First-principles data

r²SCAN predicts that PuGe3 (space group Pm-3m) has a total magnetic moment per atom of 0.00 μB/atom.
vdW-DF-cx predicts that Ba2RhZn (space group P6_3/mmc, #194) has a total magnetic moment per atom of 0.00 μB/atom.
rev-vdW-DF2 predicts that Nb2WSe2S4 (space group Cm) has a total magnetic moment per atom of 0.00 μB/atom.
r2SCAN+rVV10 gives CaIn3 (space group P6_3/mmc, #194) a total magnetic moment per atom of 0.00 μB/atom.
r²SCAN predicts that orthorhombic CaCl2 (space group Pnnm, #58) has a total magnetic moment per atom of 0.00 μB/atom.
r2SCAN+rVV10 gives Zr3Cu3O (space group Fd-3m) a total magnetic moment per atom of 0.00 μB/atom.
r²SCAN gives La2Pt6Si (space group R-3m, #166) a total magnetic moment per atom of 0.00 μB/atom.
r2SCAN+rVV10 predicts that PtSbTe (space group P2_13, #198) has a total magnetic moment per atom of 0.00 μB/atom.